Computed values

wurtzite AlN [P63mc, hexagonal], B–N defect pair (B_Al–N_i), charge 0, spin 1/2, about Cs symmetry; PBEsol on HSE06 geometries; spin population summed over all Al atoms 0.08 electrons; spin population summed over all B atoms 0.00 electrons; spin population summed over all N atoms 0.92 electrons
theta-Al2O3 [C2/m, monoclinic], vacancy–vacancy defect pair (VO–VO), charge -1, spin 1/2, on the O site with 3 Al at a mean 1.83 Å and the O site with 3 Al at a mean 1.79 Å, about C1 symmetry; PBEsol on HSE06 geometries; spin population summed over all Al atoms 0.68 electrons; spin population summed over all O atoms 0.32 electrons